Calculated properties

BaRuP (#129)
functional: r²SCAN+rVV10
bulk modulus B0: 41 GPa

NiRh2Zn3 (#164)
functional: r²SCAN+rVV10
bulk modulus B0: 195 GPa

Ta2AlC MAX phase (#194)
functional: r2SCAN meta-GGA
bulk modulus B0: 208 GPa
measured: bulk modulus 251 GPa (MAX phase)

ZrNbGe (Pnma)
functional: r2SCAN meta-GGA
bulk modulus B0: 155 GPa

TiO(SO4) (#15)
functional: r2SCAN meta-GGA
bulk modulus B0: 72 GPa

ordered Mg0.5Zn0.5Te (#31)
functional: r²SCAN+rVV10
bulk modulus B0: 45 GPa

Sc3TeS (Pnma)
functional: r2SCAN meta-GGA
bulk modulus B0: 73 GPa

Dy4Hg (#139)
functional: r2SCAN meta-GGA
bulk modulus B0: 49 GPa

PtZnGe (#216)
functional: r2SCAN meta-GGA
bulk modulus B0: 133 GPa

rhodonite (MnSiO3) (#2)
functional: r²SCAN+U
bulk modulus B0: 102 GPa
measured: MnSiO3 (clinopyroxene P21/c): bulk modulus 102 GPa

ordered MgSn0.5Si0.5P2 (#82)
functional: r²SCAN+rVV10
bulk modulus B0: 72 GPa

VFe2B4 (#71)
functional: r2SCAN meta-GGA
bulk modulus B0: 243 GPa

Sr2Ga2O5 (Pbca)
functional: r²SCAN+rVV10
bulk modulus B0: 88 GPa

Ca3Ir4Ge4 (#217)
functional: r2SCAN meta-GGA
bulk modulus B0: 132 GPa

V2Mo2C3 (#12)
functional: DFT (PBEsol)
bulk modulus B0: 262 GPa

Sm3Ga4 (Immm)
functional: r2SCAN meta-GGA
bulk modulus B0: 72 GPa

Ca2ZnWO6 (#14)
functional: r2SCAN meta-GGA
bulk modulus B0: 157 GPa

Tl2MgSe2 (#166)
functional: r²SCAN+rVV10
bulk modulus B0: 27 GPa

Ca2SeS (P-4m2)
functional: r²SCAN+rVV10
bulk modulus B0: 39 GPa

La2Sc3Ga4 (#14)
functional: r²SCAN+rVV10
bulk modulus B0: 69 GPa

Cd6SnO8 (#225)
functional: r2SCAN meta-GGA
bulk modulus B0: 132 GPa

Er2Cr2C3 (#12)
functional: r2SCAN meta-GGA
bulk modulus B0: 162 GPa

L21 Co2TiAl
functional: r2SCAN meta-GGA
bulk modulus B0: 173 GPa

Cs2ZnOs(CN)6 (#225)
functional: r2SCAN meta-GGA
bulk modulus B0: 64 GPa

ScFe3Si2 (#191)
functional: r2SCAN meta-GGA
bulk modulus B0: 152 GPa

Rb3AlO3 (#12)
functional: r2SCAN meta-GGA
bulk modulus B0: 42 GPa

MnPdAs (F-43m)
functional: r2SCAN meta-GGA
bulk modulus B0: 107 GPa

Ca3PdGe3 (#12)
functional: r2SCAN meta-GGA
bulk modulus B0: 63 GPa

La4Ni3Rh (#25)
functional: r2SCAN meta-GGA
bulk modulus B0: 61 GPa

ZnAlAsS (#160)
functional: r2SCAN meta-GGA
bulk modulus B0: 74 GPa

Ba7W16SbO48 (#1)
functional: r²SCAN+U
bulk modulus B0: 78 GPa

CaIn2O4 (Fd-3m)
functional: r2SCAN meta-GGA
bulk modulus B0: 137 GPa